DFT results

Compound & Case & Theory & Remark & Result \\
\hline
atomic N adlayer on the Ni/Si-terminated NiSi(010) surface (b < a < c) & slab area 1.16 × 10⁻¹⁴ cm² per cell & r2SCAN+rVV10//rev-vdW-DF2 & not checked against measurements; the surface itself rearranges; lies above a mixture of thinner and denser layers in rev-vdW-DF2 & mean energy of formation per adsorbate from N$_{2}$(g) at 14.7 per nm² -0.51 eV \\
adlayer of MoCp on Si-terminated tetragonal MoSi2(112) & slab area 1.24 × 10⁻¹⁴ cm² per cell & r2SCAN+rVV10//rev-vdW-DF2 & not checked against measurements; a forced packing, past saturation & integral formation energy per adsorbate at 4.8 nm⁻², Mo(s)/CH$_{4}$(g)/H$_{2}$(g) references 5.21 eV \\
an adlayer of N(CH3)2 on Al-terminated Al3Ti(110) & 1.4 nm² cell & optB88-vdW//rev-vdW-DF2 & not checked against measurements; the surface itself rearranges; may be far too high, as forms that rebuild the surface were set aside & integral formation energy per adsorbate at 7.1 nm⁻² coverage, vs. CH$_{4}$(g), NH$_{3}$(g) and H$_{2}$(g) 1.91 eV \\
surface-bound NH$_{2}$ on the (111) facet of iridium & slab area 1.03 × 10⁻¹⁴ cm² per cell & optB88-vdW//rev-vdW-DF2 & lies above a mixture of thinner and denser layers in rev-vdW-DF2 & average formation energy per adsorbed species at 12.6 per square nanometre, relative to NH$_{3}$ and H$_{2}$ in the gas phase 0.11 eV; average formation energy per adsorbed species at 13.6 per square nanometre, relative to NH$_{3}$ and H$_{2}$ in the gas phase 0.22 eV \\
O(ad) layer on Sc/Si-terminated ScSi(010) (cell edges c < a < b) & slab area 1.16 × 10⁻¹⁴ cm² per cell & optB88-vdW//rev-vdW-DF2 & not checked against measurements; lies above a mixture of thinner and denser layers in rev-vdW-DF2; the program warned about an electronic state & mean energy of formation per adsorbate from O$_{2}$(g) at 5.2 per nm² -4.25 eV; mean energy of formation per adsorbate from O$_{2}$(g) at 6.9 per nm² -4.30 eV \\
an adlayer of NH2 on Ru(10-15) & 1.35 nm² cell & optB88-vdW//rev-vdW-DF2 & - & average formation energy per adsorbed species at 0.7 per square nanometre, relative to NH$_{3}$ and H$_{2}$ in the gas phase -1.28 eV; average formation energy per adsorbed species at 3.0 per square nanometre, relative to NH$_{3}$ and H$_{2}$ in the gas phase -1.24 eV; average formation energy per adsorbed species at 5.9 per square nanometre, relative to NH$_{3}$ and H$_{2}$ in the gas phase -0.96 eV; average formation energy per adsorbed species at 8.9 per square nanometre, relative to NH$_{3}$ and H$_{2}$ in the gas phase -0.75 eV; average formation energy per adsorbed species at 10.3 per square nanometre, relative to NH$_{3}$ and H$_{2}$ in the gas phase -0.63 eV; average formation energy per adsorbed species at 11.8 per square nanometre, relative to NH$_{3}$ and H$_{2}$ in the gas phase -0.48 eV \\
Cl adlayer on the Si-terminated NbSi$_{2}$(10-12) surface & slab area 1.53 × 10⁻¹⁴ cm² per cell & RPBE//rev-vdW-DF2 & not checked against measurements; the surface itself rearranges; may be far too high, as forms that rebuild the surface were set aside & mean energy of formation per adsorbate from Cl$_{2}$(g) at 12.4 per nm² -1.07 eV \\
an adlayer of EtCp on Rh(211) & 1.78 nm² cell & RPBE//rev-vdW-DF2 & not checked against measurements; at best metastable in rev-vdW-DF2; a forced packing, past saturation & average formation energy per adsorbed species at 4.5 per square nanometre, relative to CH$_{4}$ and H$_{2}$ in the gas phase 8.93 eV \\
adsorbed layer of atomic hydrogen on TiSi$_{2}$(131) (C54 phase, Si/Ti-terminated, cell axes a < b < c) & slab area 1.11 × 10⁻¹⁴ cm² per cell & optB88-vdW//rev-vdW-DF2 & not checked against measurements; the surface itself rearranges & mean energy of formation per adsorbate from H$_{2}$(g) at 21.7 per nm² -0.10 eV; mean energy of formation per adsorbate from H$_{2}$(g) at 23.5 per nm² -0.05 eV \\
an adlayer of atomic C on Al-terminated θ-CuAl2(001) & 1.46 nm² cell & rev-vdW-DF2 & not checked against measurements; the surface itself rearranges; at best metastable in rev-vdW-DF2 & average formation energy per adsorbed species at 12.3 per square nanometre, relative to CH$_{4}$ and H$_{2}$ in the gas phase 2.23 eV \\
tetragonal WSi$_{2}$(112) slab with Si termination and a CH$_{3}$O adsorbate layer & slab area 1.24 × 10⁻¹⁴ cm² per cell & r2SCAN+rVV10//rev-vdW-DF2 & not checked against measurements; the surface itself rearranges; at best metastable in rev-vdW-DF2; may be far too high, as forms that rebuild the surface were set aside & integral formation energy per adsorbate at 12.9 nm⁻² coverage, vs. CH$_{4}$(g), H$_{2}$O(g) and H$_{2}$(g) 0.87 eV \\
F/ε-TaN(10-11) (atomic adlayer, N-terminated substrate) & slab area 1.12 × 10⁻¹⁴ cm² per cell & rev-vdW-DF2 & not checked against measurements; the surface itself rearranges; at best metastable in rev-vdW-DF2; lies above a mixture of thinner and denser layers in rev-vdW-DF2 & mean energy of formation per adsorbate from F$_{2}$(g) at 16.1 per nm² -3.91 eV \\
Si-terminated (210) surface of HfSi (indexed with b < c < a) with a layer of adsorbed Br atoms & slab area 1.07 × 10⁻¹⁴ cm² per cell & r2SCAN+rVV10//rev-vdW-DF2 & not checked against measurements; at best metastable in rev-vdW-DF2; may be far too high, as forms that rebuild the surface were set aside & mean energy of formation per adsorbate from Br$_{2}$(g) at 11.2 per nm² -1.31 eV \\
Si-terminated PtSi(011) surface with adsorbed F atoms (lattice axes b < a < c) & slab area 1.58 × 10⁻¹⁴ cm² per cell & optB88-vdW//rev-vdW-DF2 & not checked against measurements; the surface itself rearranges; may be far too high, as forms that rebuild the surface were set aside & mean energy of formation per adsorbate from F$_{2}$(g) at 6.3 per nm² -4.37 eV; mean energy of formation per adsorbate from F$_{2}$(g) at 10.1 per nm² -3.96 eV \\
CHC overlayer on HfN(100) with both Hf and N exposed & slab area 1.03 × 10⁻¹⁴ cm² per cell & RPBE//rev-vdW-DF2 & not checked against measurements; the program warned about an electronic state & average formation energy per adsorbed species at 1.0 per square nanometre, relative to CH$_{4}$ and H$_{2}$ in the gas phase 3.54 eV; average formation energy per adsorbed species at 7.8 per square nanometre, relative to CH$_{4}$ and H$_{2}$ in the gas phase 3.88 eV \\
overlayer of NH on the Mo/N-terminated (001) surface of β-Mo$_{2}$N & slab area 1.08 × 10⁻¹⁴ cm² per cell & rev-vdW-DF2 & not checked against measurements; the surface itself rearranges & average formation energy per adsorbed species at 9.3 per square nanometre, relative to NH$_{3}$ and H$_{2}$ in the gas phase -0.06 eV; average formation energy per adsorbed species at 11.1 per square nanometre, relative to NH$_{3}$ and H$_{2}$ in the gas phase 0.08 eV \\